First-principles data

A-type La<sub>2</sub>O<sub>3</sub>, Al dopant on a La site neighboring a N dopant on an O site, charge 0, spin 1/2, on the O site with 6 La at a mean 2.73 Å, about Cs symmetry, nucleus: La with 6 O at 2.38 to 2.75 Å and 1 N at 2.70 Å, 2.7 Å from the atom with the most spin, mean of 2 alike | DFT-HSE06 (remark: this charge is never the stable one; the isotropic part lacks core polarization) | isotropic ¹³⁹La hyperfine coupling a -17.4 MHz | axial ¹³⁹La hyperfine coupling b (A∥ = a + 2b) 2.93 MHz